First-principles data

r2SCAN meta-GGA predicts that Cl_{C} in 4H-silicon carbide (4H, hexagonal C site, charge state -1) has a Cl displacement from the ideal lattice site of 0.01 Å.